- diamond cubic silicon, indium substitutional paired with a silicon self-interstitial (In_Si–Si_i), charge 0, spin 1/2, about Cs symmetry, nucleus: Si with 3 Si at 2.34 to 2.35 Å and 1 In at 2.59 Å, 2.94 Å from the atom with the most spin: r2SCAN on HSE06 geometries (remark: probably depends on the cell's size; the isotropic part lacks core polarization) isotropic ²⁹Si hyperfine parameter A_iso -32.8 MHz, anisotropic ²⁹Si hyperfine constant b (A∥ = a + 2b) -2.80 MHz